DFT results

With r2SCAN, we obtain for As8 Ba4 O4 Ta1 Ti7 (Pmmm) a volume of 20 Å³/atom.
With HSE06, we obtain for RbSrBi (P4/nmm) a theoretical least direct gap of 1.29 eV.
Calculations on O8 Sr6 Zr1 (Fm-3m) with r2SCAN yield a bulk modulus of 93 GPa.
With HSE06, we obtain for Se5 Sn2 Sr3 (P-1) a theoretical band gap of 1.7 eV.
Calculations on Cd1 Cu2 Hf1 S4 (P-42m) with r2SCAN yield a formation energy of -0.8 eV/atom.
Calculations on Co2 Si5 Th4 (Cmmm) with r2SCAN yield a net magnetic moment of 0.0 μB/atom.
Calculations on Ba5 Nb6 O18 (P4/mmm) with r2SCAN yield a formation energy of -3.1 eV/atom.
Calculations on minrecordite CaZn(CO3)2 with r2SCAN yield a density of 3.50 g/cm³, an energy above competing phases of 1 meV/atom and a cohesive energy of 5.59 eV/atom. Experiment gives CaZn(CO3)2 (R-3) a density of 3.45 g/cm³ (minrecordite).
Calculations on Ca2 O4 Ru1 (Pbca) with r2SCAN yield a formation energy of -2.4 eV/atom.
With r²SCAN+rVV10, we obtain for the (201) surface of TlBiO3 (Pca21) a surface energy of 0.8 J/m2.
With r²SCAN+rVV10, we obtain for Bi2 O2 Te1 (I4/mmm) a formation energy of -1.0 eV/atom.
Calculations on Pt1 S2 (P-3m1) with HSE06+D3 yield a theoretical least direct gap of 1.42 eV, a density of 8.42 g/cm³ and an energy above competing phases of -47 meV/atom. In experiments on it, the density is 7.66 g/cm³ (298 K).